First-principles data

* tetragonal MoCo3 (I4/mmm, tetragonal), with the lattice vectors of MoPt3: LDA magnetic moment per atom 0.65 Bohr magnetons per atom
* triclinic AgMnInTe3 (P1, triclinic), under biaxial strain of +3% in the (100) plane, other dimensions fixed: r2SCANh magnetic moment per atom 0.00 Bohr magnetons per atom
* RhCo3Zn4 (P4/mmm): HSE06 (remark: doubtful: the cell isn't fully relaxed) magnetic moment per atom 0.63 Bohr magnetons per atom
* tetragonal Au2TiAl (P4/mmm, tetragonal): WC (remark: doubtful: the run may have ended in a false, metastable or unconverged electronic or spin state) magnetic moment per atom 0.00 Bohr magnetons per atom
* tetragonal CrCo8 (I4/mmm, tetragonal): r²SCAN (remark: doubtful: the cell isn't fully relaxed) magnetic moment per atom 1.86 Bohr magnetons per atom
* monoclinic Cu2AgNi3O6 (C2/m, monoclinic): r²SCAN (remark: doubtful) magnetic moment per atom 0.25 Bohr magnetons per atom
* Pt3Ni2Au (P4/mmm), at 7.5 GPa: HSE06 magnetic moment per atom 0.52 Bohr magnetons per atom
* tetragonal ZnFe7N2 (I4/mmm, tetragonal): r²SCAN (remark: doubtful: two programs disagree under PBEsol) magnetic moment per atom 1.83 Bohr magnetons per atom
* L10 CrPt (P4/mmm): LDA magnetic moment per atom 0.00 Bohr magnetons per atom
* hexagonal TiBiS2 (P-6m2, hexagonal), +1.8% [11-20]/[0001] shear strain: SCAN magnetic moment per atom 0.23 Bohr magnetons per atom
* Ni6AgSb (P-6m2), on the lattice of Ni6InSb: HSE06 magnetic moment per atom 0.54 Bohr magnetons per atom
* monoclinic iron hemiboride (C2/m, monoclinic): r²SCAN magnetic moment per atom 1.54 Bohr magnetons per atom; vs experiment: Fe2B (Al2Cu type, I4/mcm): saturation moment per atom = 1.28 μB (bulk magnetic measurements)
* half-Heusler ErPtBi: PBEsol magnetic moment per atom 0.91 Bohr magnetons per atom
* tetragonal Au4Cr (I4/m, tetragonal): LDA (remark: not the ground state) magnetic moment per atom 0.72 Bohr magnetons per atom
* tetragonal Cs2MnCl5Br (I4mm, tetragonal): r2SCAN0 magnetic moment per atom 0.33 Bohr magnetons per atom
* rhombohedral WVTe4 (R3m, rhombohedral): rVV10 magnetic moment per atom 0.16 Bohr magnetons per atom